First-principles data

When an unsupported 6-cation-layer (010) slab cleaved from ferroelectric o-HfO2 (Pca21) (polar axis c, 2×1 cell, bare, doped with 1 La for Hf and 1 interstitial H per 53 Å² cell, dopants in the middle layers) is calculated with r2SCAN+rVV10 (remark: not checked against measurements), the mean effective coordination number of La is 7.9, the mean bond length of La is 2.460 Å, the mean Bader charge of La is 2.15 e, the shortest distance from La to H is 4.58 Å and the mean change in the bond vectors far from the dopants is 0.10 Å.